Within DD-PBE0 on HSE06 geometries, the complex formed by a Hf dopant on an Y site and an Al dopant on an Y site in bixbyite Y₂O₃ (charge 0, spin 1/2, on the Y site with 6 O at a mean 2.28 Å and the Y site with 6 O at a mean 2.28 Å, about C1 symmetry, nucleus: Y with 6 O at 2.24 to 2.52 Å, with the most spin) (remark: hardly checked against measurements for such a metal; the orbital term is left out, and may be large; the isotropic part lacks core polarization) is found to have an isotropic hyperfine constant a of yttrium-89 of -60.5 MHz and an anisotropic ⁸⁹Y hyperfine parameter b (A∥ = a + 2b) of -2.17 MHz.